Simulation summary

* solution-phase Si–Br scission by HF (halogen-etched silicon model cluster SiH(SiH3)2–Br, water as solvent), microsolvated by 3 additional H2O, c(etchant) = 1 mol/L, direct path without an adduct: r2SCAN-D4/SMD//B3LYP-D4 (remark: this method missed its lab check) Gibbs energy of the reactant complex relative to the separated reactants (25 °C) 31.4 kJ/mol, Gibbs energy of the product complex relative to the separated reactants (25 °C) -16.4 kJ/mol
* the aqueous cleavage of the Si-F bond of Si(OSiH3)3-F (a cluster model of fluorinated SiO2) by water, 3 further explicit waters, in pure water, associative path: ωB97M-V/C-PCM//B3LYP-D4 (remark: this method missed its lab check) Gibbs energy of the reactant complex relative to the separated reactants (25 °C) 26.6 kJ/mol, Gibbs energy of the first transition state relative to the separated reactants (Si-O forms, 25 °C) 48.1 kJ/mol, Gibbs energy of the first intermediate relative to the separated reactants (adduct, 25 °C) 47.8 kJ/mol, Gibbs energy of the second transition state relative to the separated reactants (3 H transfers, 25 °C) 69.8 kJ/mol, Gibbs energy of the second intermediate relative to the separated reactants (adduct, 25 °C) 54.1 kJ/mol, Gibbs energy of the third intermediate relative to the separated reactants (adduct, 25 °C) 72.1 kJ/mol
* Si cluster model SiH2(OH)-Si(OH)3 undergoing Si-Si oxidation by aqueous peroxyacetic acid, 3 additional explicit water molecules, 1 M etchant, stepwise oxidation: ωB97M-V/SMD//B3LYP-D4 (remark: this method missed its lab check) Gibbs energy of the reactant complex relative to the separated reactants (25 °C) 9.8 kJ/mol, Gibbs energy of the first transition state relative to the separated reactants (Si-O forms, 25 °C) 75.1 kJ/mol, Gibbs energy of the intermediate relative to the separated reactants (with the bond whole, 25 °C) 63.9 kJ/mol, Gibbs energy of the second transition state relative to the separated reactants (Si-O forms, Si-Si breaks and O-O breaks, 25 °C) 66.9 kJ/mol, Gibbs energy of the product complex relative to the separated reactants (25 °C) -580.1 kJ/mol
* H2SO4-mediated Si–O bond hydrolysis in Si(OH)F2–OSiH3 (SiO2 cluster model) in water, 3 additional explicit water molecules, 1 M preassociated etchant, associative pathway: ωB97M-V/C-PCM//B3LYP-D4 (remark: this method missed its lab check) Gibbs energy of the reactant complex relative to the separated reactants (25 °C) 11.1 kJ/mol, Gibbs energy of the first transition state relative to the separated reactants (Si-O forms, 25 °C) 52.2 kJ/mol, Gibbs energy of the first intermediate relative to the separated reactants (adduct, 25 °C) 36.1 kJ/mol, Gibbs energy of the second transition state relative to the separated reactants (2 H transfers, 25 °C) 49.6 kJ/mol, Gibbs energy of the second intermediate relative to the separated reactants (adduct, 25 °C) 44.4 kJ/mol, Gibbs energy of the third transition state relative to the separated reactants (Si-O breaks, 25 °C) 46.4 kJ/mol
* Sc-O bond breaking by OH⁻(aq) in Sc2O3 modeled as a ScF2(H2O)-OSc(OH)2(H2O) cluster, with 3 extra water molecules treated explicitly, 1 mol L⁻¹ etchant, via hydrolysis: LC-ωPBE-D3(BJ)/SMD//B3LYP-D4 (remark: this method missed its lab check; includes the metal's uptake of water; the metal may hold too few waters; forms with a further bridge, which can be much lower, were left out) Gibbs energy of the reactant complex relative to the separated reactants (25 °C) -93.3 kJ/mol, Gibbs energy of the transition state relative to the separated reactants (Sc-O breaks, 25 °C) -41.7 kJ/mol, Gibbs energy of the product complex relative to the separated reactants (25 °C) -53.4 kJ/mol
* wet-chemical oxidation of the Si-H bond in SiH3-H with aqueous PAA (peracetic acid), oxidation by a one-step mechanism, 1 mol dm⁻³ etchant, 3 explicit water molecules added: DLPNO-CCSD(T)/CBS//B3LYP-D4 plus ωB97M-V/SMD solvation (remark: this method missed its lab check) Gibbs energy of the reactant complex relative to the separated reactants (25 °C) 23.7 kJ/mol, Gibbs energy of the transition state relative to the separated reactants (Si-O forms, H-O forms, Si-H breaks, O-O breaks and H transfer, 25 °C) 135.6 kJ/mol, Gibbs energy of the product complex relative to the separated reactants (25 °C) -407.2 kJ/mol
* the aqueous cleavage of the Si-O bond of SiF3-OSi(OSiH3)3 (a cluster model of SiO2) by OH⁻, 3 further explicit waters, etchant at 1 mol/L, associative path: ωB97M-V/SMD//B3LYP-D4 (remark: this method missed its lab check) Gibbs energy of the reactant complex relative to the separated reactants (25 °C) 31.2 kJ/mol, Gibbs energy of the first intermediate relative to the separated reactants (adduct, 25 °C) -92.4 kJ/mol, Gibbs energy of the second transition state relative to the separated reactants (Si-O forms, 25 °C) -60.5 kJ/mol, Gibbs energy of the second intermediate relative to the separated reactants (adduct, 25 °C) -68.8 kJ/mol, Gibbs energy of the third transition state relative to the separated reactants (Si-O breaks and 3 H transfers, 25 °C) -23.1 kJ/mol, Gibbs energy of the product complex relative to the separated reactants (25 °C) -76.4 kJ/mol
* aqueous-phase rupture of the Zr–N linkage in Zr(OH)3-NH2, a molecular model of surface-oxidised zirconium nitride, by water alone, 3 extra explicit H2O, pure water, hydrolysis reaction: ωB97M-V/C-PCM//B3LYP-D4 (remark: this method missed its lab check; includes the metal's uptake of water; the metal may hold too few waters) Gibbs energy of the reactant complex relative to the separated reactants (25 °C) -137.2 kJ/mol, Gibbs energy of the transition state relative to the separated reactants (Zr-N breaks, 25 °C) -82.8 kJ/mol, Gibbs energy of the product complex relative to the separated reactants (25 °C) -105.9 kJ/mol
* Si cluster model SiF3-Si(SiH3)3 undergoing Si-Si oxidation by aqueous peroxyacetic acid, 3 additional explicit water molecules, 1 M etchant, stepwise oxidation: ωB97M-V/C-PCM//B3LYP-D4 (remark: this method missed its lab check) Gibbs energy of the reactant complex relative to the separated reactants (25 °C) 28.7 kJ/mol, Gibbs energy of the first transition state relative to the separated reactants (Si-O forms and H transfer, 25 °C) 43.7 kJ/mol, Gibbs energy of the intermediate relative to the separated reactants (adduct, 25 °C) 36.1 kJ/mol, Gibbs energy of the second transition state relative to the separated reactants (Si-O forms, Si-Si breaks, O-O breaks and H transfer, 25 °C) 59.7 kJ/mol, Gibbs energy of the product complex relative to the separated reactants (25 °C) -468.1 kJ/mol
* Si–N bond-breaking step in wet etching of silicon nitride by aqueous H3PO4 (Si(OH)-NH at one corner of a Si4(NH)6 cage cluster, H at the others), associative pathway, 3 additional explicit waters, etchant concentration 1 mol/L: r2SCAN-D4/SMD//B3LYP-D4 (remark: this method missed its lab check) Gibbs energy of the reactant complex relative to the separated reactants (25 °C) -26.8 kJ/mol, Gibbs energy of the first transition state relative to the separated reactants (Si-O forms, 25 °C) -10.7 kJ/mol, Gibbs energy of the intermediate relative to the separated reactants (adduct, 25 °C) -34.6 kJ/mol, Gibbs energy of the second transition state relative to the separated reactants (Si-N breaks, 25 °C) -23.5 kJ/mol, Gibbs energy of the product complex relative to the separated reactants (25 °C) -136.0 kJ/mol
* aqueous cleavage of the Si-O bond of Si(OH)3-OH by two HF, 3 additional explicit water molecules, 1 M preassociated etchant, associative pathway: ωB97M-V/C-PCM//B3LYP-D4 (remark: this method missed its lab check) Gibbs energy of the reactant complex relative to the separated reactants (25 °C) 31.1 kJ/mol, Gibbs energy of the first transition state relative to the separated reactants (Si-F forms and H transfer, 25 °C) 62.6 kJ/mol, Gibbs energy of the first intermediate relative to the separated reactants (adduct, 25 °C) 36.3 kJ/mol, Gibbs energy of the second transition state relative to the separated reactants (3 H transfers, 25 °C) 43.0 kJ/mol, Gibbs energy of the second intermediate relative to the separated reactants (adduct, 25 °C) 21.2 kJ/mol, Gibbs energy of the third transition state relative to the separated reactants (Si-O breaks, 25 °C) 26.6 kJ/mol
* the aqueous cleavage of the Si-F bond of Si(SiH3)3-F (a cluster model of silicon after a halogen's etch) by HO2⁻ (keeping its O-O bond), 3 further explicit waters, etchant at 1 mol/L, associative path: ωB97M-V/C-PCM//B3LYP-D4 (remark: this method missed its lab check) Gibbs energy of the reactant complex relative to the separated reactants (25 °C) 14.6 kJ/mol, Gibbs energy of the first transition state relative to the separated reactants (Si-O forms, 25 °C) 29.1 kJ/mol, Gibbs energy of the intermediate relative to the separated reactants (adduct, 25 °C) -40.5 kJ/mol, Gibbs energy of the second transition state relative to the separated reactants (Si-F breaks, 25 °C) -1.2 kJ/mol, Gibbs energy of the product complex relative to the separated reactants (25 °C) -19.9 kJ/mol
* the aqueous cleavage of the Si-H bond of Si(SiH3)(PH2)(OH)-H (a cluster model of silicon with phosphorus) by HF, 3 further explicit waters, etchant at 1 mol/L, associative path: PBE0-D3(BJ)/SMD//B3LYP-D4 (remark: this method missed its lab check) Gibbs energy of the reactant complex relative to the separated reactants (25 °C) 17.9 kJ/mol, Gibbs energy of the intermediate relative to the separated reactants (adduct, 25 °C) 51.9 kJ/mol, Gibbs energy of the second transition state relative to the separated reactants (Si-H breaks and H transfer, 25 °C) 57.5 kJ/mol, Gibbs energy of the product complex relative to the separated reactants (25 °C) -67.6 kJ/mol
* the aqueous cleavage of the Si-O bond of Si(CH=CH2)(OH)2-OSiH3 (a cluster model of a low-k film or a silane's monolayer) by water, 3 further explicit waters, in pure water, associative path: ωB97M-V/SMD//B3LYP-D4 (remark: this method missed its lab check) Gibbs energy of the reactant complex relative to the separated reactants (25 °C) 11.7 kJ/mol, Gibbs energy of the intermediate relative to the separated reactants (adduct, 25 °C) 99.1 kJ/mol, Gibbs energy of the product complex relative to the separated reactants (25 °C) 24.7 kJ/mol
* the aqueous cleavage of the Si-N bond of Si(NH2)3-NHSi(NH2)3 (a cluster model of silicon nitride) by H3PO4, 3 further explicit waters, etchant at 1 mol/L, associative path: r2SCAN-D4/SMD//B3LYP-D4 (remark: this method missed its lab check) Gibbs energy of the reactant complex relative to the separated reactants (25 °C) -36.5 kJ/mol, Gibbs energy of the first transition state relative to the separated reactants (Si-O forms, 25 °C) -12.5 kJ/mol, Gibbs energy of the first intermediate relative to the separated reactants (adduct, 25 °C) -73.8 kJ/mol, Gibbs energy of the second transition state relative to the separated reactants (H transfer, 25 °C) -46.8 kJ/mol, Gibbs energy of the second intermediate relative to the separated reactants (adduct, 25 °C) -67.8 kJ/mol, Gibbs energy of the third transition state relative to the separated reactants (Si-N breaks, 25 °C) -55.8 kJ/mol
* Ga(OH)2(H2O)-AsH2 + H2O2 reaction in water (Ga–As bond oxidation, cluster model of GaAs), 3 additional explicit water molecules, 1 M etchant, stepwise oxidation: PBE0-D3(BJ)/SMD//B3LYP-D4 (remark: this method missed its lab check; includes the metal's uptake of water; the metal may hold too few waters) Gibbs energy of the reactant complex relative to the separated reactants (25 °C) -12.4 kJ/mol, Gibbs energy of the first transition state relative to the separated reactants (As-O forms, O-O breaks and 2 H transfers, 25 °C) 83.9 kJ/mol, Gibbs energy of the first intermediate relative to the separated reactants (with the bond whole and no new group other than water on the metal after the oxidant has split, 25 °C) -258.5 kJ/mol, Gibbs energy of the second transition state relative to the separated reactants (2 H transfers, 25 °C) -259.4 kJ/mol, Gibbs energy of the second intermediate relative to the separated reactants (with the bond whole and no new group other than water on the metal after the oxidant has split, 25 °C) -276.4 kJ/mol, Gibbs energy of the third transition state relative to the separated reactants (Ga-O forms and Ga-As breaks, 25 °C) -249.9 kJ/mol
* HF-induced Ge-H cleavage in GeH(GeH3)F-H (Ge cluster model, aqueous), associative pathway, 3 additional explicit waters, etchant concentration 1 mol/L: LC-ωPBE-D3(BJ)/SMD//B3LYP-D4 (remark: this method missed its lab check) Gibbs energy of the reactant complex relative to the separated reactants (25 °C) 26.7 kJ/mol, Gibbs energy of the intermediate relative to the separated reactants (adduct, 25 °C) 46.5 kJ/mol, Gibbs energy of the second transition state relative to the separated reactants (Ge-H breaks and H transfer, 25 °C) 130.6 kJ/mol, Gibbs energy of the product complex relative to the separated reactants (25 °C) 4.5 kJ/mol
* aqueous cleavage of the Si-O bond of Si(OH)3-OH by HF with acetic acid, 3 additional explicit water molecules, 1 M preassociated etchant, associative pathway: LC-ωPBE-D3(BJ)/SMD//B3LYP-D4 (remark: this method missed its lab check) Gibbs energy of the reactant complex relative to the separated reactants (25 °C) 21.4 kJ/mol, Gibbs energy of the first transition state relative to the separated reactants (Si-F forms, 25 °C) 51.2 kJ/mol, Gibbs energy of the first intermediate relative to the separated reactants (adduct, 25 °C) 34.4 kJ/mol, Gibbs energy of the second intermediate relative to the separated reactants (adduct, 25 °C) 18.5 kJ/mol, Gibbs energy of the third intermediate relative to the separated reactants (adduct, 25 °C) 18.2 kJ/mol, Gibbs energy of the third transition state relative to the separated reactants (Si-O breaks, 25 °C) 25.9 kJ/mol
* H3PO4-assisted reaction of H2O with SiH(SiH3)2-H (Si cluster model) that breaks the Si–H bond in aqueous solution, microsolvated by 3 additional H2O, c(etchant) = 1 mol/L, direct path without an adduct: PBE0-D3(BJ)/SMD//B3LYP-D4 (remark: this method missed its lab check) Gibbs energy of the reactant complex relative to the separated reactants (25 °C) 25.8 kJ/mol, Gibbs energy of the transition state relative to the separated reactants (Si-O forms, Si-H breaks and 4 H transfers, 25 °C) 122.1 kJ/mol, Gibbs energy of the product complex relative to the separated reactants (25 °C) -8.2 kJ/mol
* Si–Cl bond cleavage in Si(OH)3-Cl by F⁻ in aqueous solution, associative pathway, 3 additional explicit waters, etchant concentration 1 mol/L: PBE0-D3(BJ)/SMD//B3LYP-D4 (remark: this method missed its lab check) Gibbs energy of the reactant complex relative to the separated reactants (25 °C) 0.3 kJ/mol, Gibbs energy of the first transition state relative to the separated reactants (Si-F forms, 25 °C) 30.2 kJ/mol, Gibbs energy of the intermediate relative to the separated reactants (adduct, 25 °C) -2.6 kJ/mol, Gibbs energy of the second transition state relative to the separated reactants (Si-Cl breaks, 25 °C) 0.2 kJ/mol, Gibbs energy of the product complex relative to the separated reactants (25 °C) -76.0 kJ/mol
* H3O⁺-assisted cleavage of the Si–N bond by HF in water for the Si(OH)3-NHCH3 cluster model of SiCN, 3 additional explicit water molecules, 1 M preassociated etchant, associative pathway: ωB97M-V/C-PCM//B3LYP-D4 (remark: this method missed its lab check) Gibbs energy of the reactant complex relative to the separated reactants (25 °C) -42.9 kJ/mol, Gibbs energy of the first transition state relative to the separated reactants (Si-F forms and H transfer, 25 °C) -29.6 kJ/mol, Gibbs energy of the intermediate relative to the separated reactants (adduct, 25 °C) -69.5 kJ/mol, Gibbs energy of the second transition state relative to the separated reactants (Si-N breaks and H transfer, 25 °C) -39.1 kJ/mol, Gibbs energy of the product complex relative to the separated reactants (25 °C) -135.5 kJ/mol
* the aqueous cleavage of the Si-Si bond of SiH(SiH3)(OH)-SiH3 (a cluster model of silicon) by H3PO4, 3 further explicit waters, etchant at 1 mol/L, direct path with no adduct: r2SCAN-D4/SMD//B3LYP-D4 (remark: this method missed its lab check) Gibbs energy of the reactant complex relative to the separated reactants (25 °C) 22.4 kJ/mol, Gibbs energy of the transition state relative to the separated reactants (Si-O forms, Si-Si breaks and 2 H transfers, 25 °C) 106.4 kJ/mol, Gibbs energy of the product complex relative to the separated reactants (25 °C) -66.0 kJ/mol
* the aqueous cleavage of the Si-N bond of Si(CH3)(OH)2-NHSiH3 (a cluster model of SiCN) by HF with H3O⁺, 3 further explicit waters, etchant at 1 mol/L, its parts already together, associative path: ωB97M-V/C-PCM//B3LYP-D4 (remark: this method missed its lab check) Gibbs energy of the reactant complex relative to the separated reactants (25 °C) 4.9 kJ/mol, Gibbs energy of the first transition state relative to the separated reactants (Si-F forms and 2 H transfers, 25 °C) 15.7 kJ/mol, Gibbs energy of the first intermediate relative to the separated reactants (adduct, 25 °C) -9.3 kJ/mol, Gibbs energy of the second intermediate relative to the separated reactants (adduct, 25 °C) -12.8 kJ/mol, Gibbs energy of the product complex relative to the separated reactants (25 °C) -83.1 kJ/mol
* aqueous cleavage of the Si-O bond of Si(OH)3-OSO2OH (a cluster model of SiO2 in sulfuric acid) by H3PO4, associative pathway, 3 additional explicit waters, etchant concentration 1 mol/L: PBE0-D3(BJ)/SMD//B3LYP-D4 (remark: this method missed its lab check) Gibbs energy of the reactant complex relative to the separated reactants (25 °C) -37.7 kJ/mol, Gibbs energy of the first transition state relative to the separated reactants (Si-O forms, 25 °C) 5.3 kJ/mol, Gibbs energy of the intermediate relative to the separated reactants (adduct, 25 °C) -2.2 kJ/mol, Gibbs energy of the product complex relative to the separated reactants (25 °C) -42.5 kJ/mol